r²SCAN+rVV10 run on 5-atom Cu cluster on the bare m-HfO₂(1̄11) surface, lowest-energy structure lying parallel to the surface finished: shortest Cu-Cu distance within the cluster = 2.28 Å, shortest distance to a surface O atom = 1.91 Å, net Bader charge on the cluster = 0.21 e, net Hirshfeld spin moment on the cluster = 0.7 μB, adhesion energy against the free cluster frozen in this shape (positive if bound) = 4.86 eV